Calculations on RhZn2Al [I-4m2] with HSE06 hybrid DFT yield a lowest optical phonon at the zone centre (negative if imaginary) of 113.3 cm⁻¹.
With r2SCAN meta-GGA, we obtain for ZrPt2Ag [I4/mmm] a lowest optical phonon at the zone centre (negative if imaginary) of 116.3 cm⁻¹, a resistivity from phonons at 300 K (in the basal plane) of 12.45 μΩ cm, a resistivity from phonons at 300 K (along c) of 6.644 μΩ cm, an electron-phonon coupling constant λ of 0.170 and an electrons' mean free path at 300 K of 16.29 nm.